formula; symmetry; theory; result
Sc5Rh2PdIn2; P4/mbm; r2SCAN meta-GGA; "bare conduction-electron plasma energy E_p 2.81 eV; minimum principal-axis bare plasma energy ħω_p,min 2.29 eV; ħω of the lowest plasmon 12.09 eV; −ε_1/ε_2 at 633 nm 0.03; α_s (opaque sample) 42 %; T_vis of a 10 nm film 26 %"
Zr10Ge7; P-31m, #162; r2SCAN meta-GGA; "mean Zr Bader volume 16.1 Å3; mean Ge Bader volume 24.5 Å3"
TlLiTeS3; Cmcm, #63; r2SCAN meta-GGA; density of states at the Fermi level with spin-orbit coupling 0.09 per eV per atom
Sn3Ti2Sc4C3; C2/c, #15; r2SCAN meta-GGA; "principal EFG component V_zz at the Ti site 3.20 ×10²¹ V/m²; asymmetry parameter η of the Ti EFG tensor 0.34; Ti quadrupolar coupling magnitude 19.1 MHz; max. NQR freq. (Ti) 4.05 MHz"